formula; symmetry; theory; result
Bi2AuSe2; P21/m; r2SCAN+rVV10; selenium 4p band centre (filled states only, Fermi level at zero) -2.94 eV
Li2HfPd2; I4/mmm; DFT (r2SCAN); "reflectivity at 450 nm 34 %; reflectivity at 550 nm 53 %; reflectivity at 633 nm 58 %; reflectivity at 650 nm 59 %"
Rb2MnPdBr6; Fm-3m; r2SCAN+U+rVV10; saturation magnetisation μ_0M_s 0.12 T
Sr6Ag2Au; P21/c; DFT (r2SCAN); "Drude plasma frequency 1.95 eV; root mean square (RMS) electron velocity on the Fermi surface 2.78 ×10⁵ m/s; resistivity–mean free path product (ρλ) 38.9 ×10⁻¹⁶ Ω m²; smallest intraband plasma frequency 1.90 eV; highest plasma frequency ωp in any direction 2.04 eV; product of bulk resistivity and mean free path (ρ0λ) along the optimal axis 37.3 ×10⁻¹⁶ Ω m²"
Sc3AsP2; P-3m1; DFT (r2SCAN); phosphorus 3p band centre (filled states only, Fermi level at zero) -2.66 eV
Pb4GeTe5; I4; hybrid DFT (HSE06); calculated bandgap energy 1.2 eV
ScMgRhSn; F-43m; r2SCAN shifted to the HSE06 gap; "n∞ 4.48; optical dielectric constant 20.1; optical constant n at 589 nm 5.38; E_onset (direct absorption, α = 1/μm) 1.39 eV; calculated absorption onset energy minus bandgap 0.86 eV; E_onset (direct absorption, α = 10/μm) 1.42 eV"
Li2HfS3; C2/m; DFT (r2SCAN); "elastic tensor component C44 26.4 GPa; elastic tensor component C55 27.3 GPa; elastic tensor component C66 42.8 GPa; elastic tensor component C15 3.7 GPa; elastic tensor component C25 -2.4 GPa; elastic tensor component C35 -0.1 GPa"
SrLaZnIn; F-43m; DFT (r2SCAN); cell volume per atom 30 A^3/atom
K2PtCl4F2; I4/mmm; DFT (r2SCAN); calculated spin-orbit-corrected direct band-gap energy 1.98 eV
Ho2RhGe2; C2/m; DFT (r2SCAN); "elastic tensor component C44 58.7 GPa; elastic tensor component C55 61.4 GPa; elastic tensor component C66 60.1 GPa; elastic tensor component C15 -1.3 GPa; elastic tensor component C25 10.5 GPa; elastic tensor component C35 10.1 GPa"
FeNi7Pd2; P2/m; DFT (r2SCAN); "ρ × λ (worst axis) 14.2 ×10⁻¹⁶ Ω m²; spin polarisation of the current 63 %"
HgP; R-3m; r2SCAN+rVV10; "effective DOS Nv (T = 300 K) 2.7e+19 cm^-3; ΔE(VB1–VB2) 0.61 eV"
Sr2EuUO6; P21/c; hybrid DFT (HSE06); calculated min. direct gap 1.55 eV
Ba4IrAg; C2/c; DFT (r2SCAN); ρ × λ (worst axis) 71.7 ×10⁻¹⁶ Ω m²
CrIrO4; P2/c; hybrid DFT (HSE06); "maximum absolute local magnetic moment on Cr (atomic-sphere integration) 2.29 μ_B; maximum absolute local magnetic moment on Ir (atomic-sphere integration) 0.67 μ_B; maximum absolute local magnetic moment on O (atomic-sphere integration) 0.21 μ_B"
Ca3Ru2O7; P2/c; DFT (r2SCAN); formation energy from the elements -2.2 eV per atom
Hf5CuSn3; P63/mcm; DFT (r2SCAN); "Im ε_inter at ħω = 0.5 eV 67; Im ε_inter at ħω = 0.75 eV 28; Im ε_inter at ħω = 1 eV 20; Im ε_inter at ħω = 1.25 eV 26; Im ε_inter at ħω = 1.5 eV 19; Im ε_inter at ħω = 2 eV 15"
Th2Tl; I4/mcm; DFT (r2SCAN); "Im ε_inter at ħω = 0.5 eV 108; Im ε_inter at ħω = 0.75 eV 66; Im ε_inter at ħω = 1 eV 50; Im ε_inter at ħω = 1.25 eV 40; Im ε_inter at ħω = 1.5 eV 33; Im ε_inter at ħω = 2 eV 27"
SrCa2SbN; P4/mmm; DFT (r2SCAN); formation energy from the elements -1.2 eV per atom
RbErS2; R-3m; r2SCAN+rVV10; "mh (∥ ab) 0.60 m0; effective hole mass along the crystallographic c axis 4.5 m0"
C11H10N2O5S; P-1; r2SCAN+rVV10 shifted to the HSE06 gap; "n∞ 1.69; optical dielectric constant 2.87; optical constant n at 589 nm 1.72; Δn (long-wavelength limit) 0.201; optical birefringence at 589 nm 0.219; Abbe number 34"
chalcopyrite Ga0.5Al0.5P; -; DFT (r2SCAN); "average net Bader charge per Ga atom 0.92 e; average net Bader charge per Al atom 2.19 e; average net Bader charge per P atom -1.55 e"
ordered SrI1.5Br0.5; C2/m; r2SCAN+rVV10; electron band mass 0.86 m0